crystal, system, method, remark, atoms-in-molecules (AIM) charge on Rh in the ground state [e], "Bader charge on core-ionised Rh, counting the hole's positive charge [e]"
adsorbate-free Rh (111) facet, "surface Rh atom (bonded to 9 Rh, and to Cl and Hf of the adsorbate; 0.1 Å above the adsorbate-free surface's top heavy atom; one of 2 alike) beside the adsorbed product of the step HfCl4 → HfCl3* + Cl*, coverage 1.01 per nm²", r2SCAN on r2SCAN+rVV10 geometries, the product may have lower forms, -0.06, -0.15